Simulation summary

| crystal | space group | functional | cell volume per atom [A^3/atom] |
|---|---|---|---|
| CoIn$_2$Te$_4$ | I$\bar{4}$2m | r2SCAN+rVV10 | 33 |
| Tl2PdI2Br4 | C2/m | r2SCAN+rVV10 | 31 |
| La$_6$InSn | P4/mmm | r2SCAN | 33 |
| AgFe2Cl6 | C2 | r2SCAN+U+rVV10 | 25 |
| orthorhombic Mg6AlBi | No. 38 | r2SCAN | 23 |
| HoCr$_2$Al$_{20}$ | Fd$\bar{3}$m | r2SCAN | 16 |
| C$_{12}$H$_{12}$CdO$_6$ | C222$_1$ | r2SCAN+rVV10 | 10 |
| CsBa$_2$CoO$_4$ | Cmcm | r2SCAN+U | 21 |
| Lu$_4$Po$_3$S$_4$ | C2/m | r2SCAN+rVV10 | 27 |
| Ba2Co12Si7 | P-6 | r2SCAN | 13 |
| SrScPt | P4/nmm | r2SCAN | 27 |
| SrCo$_3$P$_2$ | C2/m | r2SCAN | 15 |
| Sr$_2$MgZn$_3$In$_4$ | P$\bar{4}$m2 | r2SCAN | 25 |
| Ni$_5$Zn | C2/m | r2SCAN | 11 |
| Y$_5$Co$_2$Te$_2$ | Cmcm | r2SCAN+rVV10 | 25 |
| Li$_2$YbNb$_2$O$_7$ | Imm2 | r2SCAN | 12 |